Calculated properties

Sr2ZrRuO6 (P4/mmm)
functional: r2SCAN
remark: doubtful: it includes the strain energy of another functional's geometry
enthalpy of formation: -2.81 eV atom⁻¹

Tl₂RbCsBrCl₅ (Imm2)
functional: PBEsol
enthalpy of formation: -1.31 eV atom⁻¹

AuPd (P63/mmc)
functional: vdW-DF
remark: doubtful: it includes the strain energy of another functional's geometry
enthalpy of formation: 0.43 eV atom⁻¹

Sn₄NiCo (P4/nmm)
functional: WC
remark: doubtful: it includes the strain energy of another functional's geometry
enthalpy of formation: -0.18 eV atom⁻¹